Within LDA, tantalum diselenide [P-6m2, no. 187] (ε_biax = -3% in the (0001) plane, all other strains zero) is found to have a N(E) within ~0.4 eV of EF of 0.665 states/eV per atom.

Sr3Cu2O5 [Immm, no. 71] was studied in PBEsol, where its N(E) within ~0.4 eV of EF equals 0.195 states/eV per atom, its G_Hill equals 63.51 GPa, its Hill-averaged Young's modulus equals 160.4 GPa, its Voigt-Reuss-Hill Poisson ratio ν_VRH equals 0.263, its polycrystalline longitudinal sound velocity equals 5.884 km s⁻¹ and its S-wave velocity of the polycrystalline material equals 3.336 km s⁻¹.

Within PBEsol, BeAg2GeTe4 [I-42m, no. 121] is found to have a N(E) within ~0.4 eV of EF of 0.335 states/eV per atom and a maximum phonon frequency at Γ (simulation cell) of 451.3 cm⁻¹.

In5AlP4Bi2 [P3m1] was studied in PBEsol, where its N(E) within ~0.4 eV of EF equals 0.202 states/eV per atom, its G_Hill equals 17.07 GPa, its Hill-averaged Young's modulus equals 46.26 GPa, its elastic stiffness coefficient c11 equals 79.71 GPa, its elastic stiffness coefficient c12 equals 39.21 GPa and its elastic stiffness coefficient c13 equals 37.97 GPa.

Within HSE06, Ni6Au3Zn2Cu [C2/m, no. 12] (remark: doubtful: the cell isn't fully relaxed) is found to have a N(E) within ~0.4 eV of EF of 0.208 states/eV per atom, a spin polarisation in the vicinity of the Fermi level of 8.81 % and a highest spin magnetic moment among all atomic sites of 0.945 μ_B.

Within PBEsol, Ni6InSn5 [R32, no. 155] is found to have a N(E) within ~0.4 eV of EF of 0.515 states/eV per atom, a G_Hill of 48.45 GPa, a Hill-averaged Young's modulus of 128.8 GPa, a maximum phonon frequency at Γ (simulation cell) of 258.1 cm⁻¹, a Voigt-Reuss-Hill Poisson ratio ν_VRH of 0.329 and a polycrystalline longitudinal sound velocity of 4.665 km s⁻¹.

YRu2GeSi [Fmm2, no. 42] was studied in rev-vdW-DF2, where its N(E) within ~0.4 eV of EF equals 0.524 states/eV per atom.

LaRh2NiB [P4/mmm, no. 123] was studied in PBEsol, where its N(E) within ~0.4 eV of EF equals 0.227 states/eV per atom.

Within r2SCAN+SOC, LaAgAuSi2 [F222, no. 22] is found to have a N(E) within ~0.4 eV of EF of 0.247 states/eV per atom and an energy relative to the composition-weighted average of LaAg2Si2 and LaAu2Si2 in their I4/mmm forms of -15.16 meV per atom.

BaSrCoPdN [Imma, no. 74] was studied in SG4, where its N(E) within ~0.4 eV of EF equals 0.480 states/eV per atom.

silver(II) sulfate [P-1, no. 2] (-1.5% isotropic strain within the (010) plane) was studied in r2SCAN, where its N(E) within ~0.4 eV of EF equals 0.318 states/eV per atom, its energy difference ΔE with respect to the unstrained lattice equals 0.814 meV per atom and its average in-plane stress (tensile positive) equals -0.646 GPa.

tantalum hemicarbide [P-31m, no. 162] was studied in HISS, where its N(E) within ~0.4 eV of EF equals 0.268 states/eV per atom.